Within r2SCAN + T-matrix and Boltzmann transport, a Fe interstitial (Fe<sub>i</sub>) in wurtzite aluminum nitride (charge +2, no free-carrier scattering, 1e20 defects/cm³, 300 K, relaxation-time approximation) (remark: this method missed its lab check on dopants that give free carriers; the defect's scattering is probably a little low) is found to have a phonon frequency (below which 50% of the heat is carried) of 3.5 THz and a phonon mean free path (below which 50% of the heat is carried) of 420 nm.

Within PBEsol (partly with r2SCAN force constants) + T-matrix and Boltzmann transport, N-site S (S<sub>N</sub>) in wurtzite gallium(III) nitride [P6<sub>3</sub>mc] (charge +1, no free-carrier scattering, 1e20 defects/cm³, 300 K, relaxation-time approximation) (remark: the same calculation in r2SCAN missed its lab check on dopants that give free carriers; the defect's scattering is probably a little low) is found to have a phonon frequency (below which 50% of the heat is carried) of 2.3 THz and a phonon mean free path (below which 50% of the heat is carried) of 710 nm.